Computed values

crystal; space group; case; method; remark; result
PdNiGe2(010); No. 26; 11.9 Å thin film; DFT-LDA; -; "average nearest-neighbor distance ⟨d_NN⟩ 2.371 angstrom; film thickness (nucleus to nucleus) 10.58 angstrom; separation of the closest pair of atoms 2.317 angstrom"
BiSbSe3; R3m; sheet, 3 layers; r2SCAN+D3(BJ); -; "average nearest-neighbor distance ⟨d_NN⟩ 2.856 angstrom; z_max − z_min of the atomic positions 26.40 angstrom; average interlayer distance d 9.738 angstrom"
Au4Cu(10-11); No. 166; 10.1 Å thin film; DFT (PBE); -; "average nearest-neighbor distance ⟨d_NN⟩ 2.730 angstrom; film thickness (nucleus to nucleus) 9.238 angstrom; separation of the closest pair of atoms 2.609 angstrom"
In3AlP4(11-20); No. 156; 6.1 Å thin film; DFT (PBEsol); -; "average nearest-neighbor distance ⟨d_NN⟩ 2.453 angstrom; film thickness (nucleus to nucleus) 4.606 angstrom; separation of the closest pair of atoms 2.312 angstrom"
cubic silicon diphosphide(001); -; 8.5 Å thin film; DFT (PBEsol); -; "average nearest-neighbor distance ⟨d_NN⟩ 2.216 angstrom; film thickness (nucleus to nucleus) 7.275 angstrom; separation of the closest pair of atoms 2.158 angstrom"
HfTiGe2(010); No. 38; 7.6 Å thin film; DFT (PBEsol); -; "average nearest-neighbor distance ⟨d_NN⟩ 2.669 angstrom; film thickness (nucleus to nucleus) 5.983 angstrom; separation of the closest pair of atoms 2.608 angstrom"
MnCoS2(10-10); No. 164; 8.5 Å thin film; DFT (PBEsol); -; "average nearest-neighbor distance ⟨d_NN⟩ 2.228 angstrom; film thickness (nucleus to nucleus) 7.440 angstrom; separation of the closest pair of atoms 2.179 angstrom"
KInS2(11-20); No. 166; 7.8 Å thin film; DFT (r2SCAN); -; "average nearest-neighbor distance ⟨d_NN⟩ 2.679 angstrom; film thickness (nucleus to nucleus) 7.193 angstrom; separation of the closest pair of atoms 2.489 angstrom"
D0a NbNi3(100); -; 4.2 Å thin film; DFT (PBEsol); -; "average nearest-neighbor distance ⟨d_NN⟩ 2.425 angstrom; film thickness (nucleus to nucleus) 2.078 angstrom; separation of the closest pair of atoms 2.410 angstrom"
Sb2SeTe2; No. 166; two-dimensional crystal, 1-layer-thick film; PBE+D3(BJ); -; "average nearest-neighbor distance ⟨d_NN⟩ 2.947 angstrom; z_max − z_min of the atomic positions 7.285 angstrom; a-axis length 4.158 angstrom"
Au8PbGe3; No. 115; -; DFT (r2SCAN); doubtful: the k-mesh, or the interpolation on it, may be too coarse; "average nearest-neighbor distance ⟨d_NN⟩ 2.791 angstrom; a-axis length 5.497 angstrom; unit-cell edge length c 8.140 angstrom"
lithium metagermanate (Li2GeO3); No. 36; (100) facet, 4.8 Å thin film; DFT (PBEsol); -; "average nearest-neighbor distance ⟨d_NN⟩ 1.791 angstrom; film thickness (nucleus to nucleus) 3.110 angstrom; separation of the closest pair of atoms 1.721 angstrom"
FeCoNi; P3m1; (11-20) surface, 4.9 Å film; DFT (PBEsol); -; "average nearest-neighbor distance ⟨d_NN⟩ 2.368 angstrom; film thickness (nucleus to nucleus) 3.675 angstrom; separation of the closest pair of atoms 2.344 angstrom"
SrAg2(110); No. 74; 4.1 Å thin film; DFT (PBE); -; "average nearest-neighbor distance ⟨d_NN⟩ 2.925 angstrom; film thickness (nucleus to nucleus) 2.987 angstrom; separation of the closest pair of atoms 2.801 angstrom"
ilmenite zinc metastannate(0001); -; 14.0 Å thin film; DFT (PBEsol); -; "average nearest-neighbor distance ⟨d_NN⟩ 1.993 angstrom; film thickness (nucleus to nucleus) 11.93 angstrom; separation of the closest pair of atoms 1.886 angstrom"
AuInSn2; -; (110) film, about 7 Å thick (on the ordered crystal's own axes), with Pd for the outermost In; DFT (PBEsol); -; "average nearest-neighbor distance ⟨d_NN⟩ 2.820 angstrom; z_max − z_min of the atomic positions 4.917 angstrom; minimum distance d_min from a substitution site to any atom in the rest of the slab 2.684 angstrom"